Compound, Theory, Remark, Result
P-3m1 Nd2O2S(01-11) on Pnma BaH2(100), r2SCAN+rVV10, -, work of separation W_sep 1.16 J/m^2; shortest distance across the interface 2.36 Å; interfacial dipole shift -0.158 eV
rhombohedral InSe(0001) covered by Tb(0001), r2SCAN+rVV10, this method failed a lab check: work of separation, work of separation W_sep 1.78 J/m^2